Simulation summary

[r2SCAN meta-GGA] HfZrTa3NbC6 [Cm, monoclinic]: shortest distance from Nb to its first shell of neighbours = 2.227 Å, longest distance from Nb to its first shell of neighbours = 2.290 Å